crystal; symmetry; system; functional; volume [Å³/atom]
Ta3WC4; C2/c; -0.8% uniaxial strain along [100]; LDA; 10.6
Pt2Cu3Al5; P4/mmm; (001) biaxial strain, ε = +1.5%; GGA-PBE; 14.2